Calculated properties

At the HSE level, Na3Sr2LuW4Re2O24 (I-4, no. 82) shows a theoretical band-gap energy of 4.43 eV.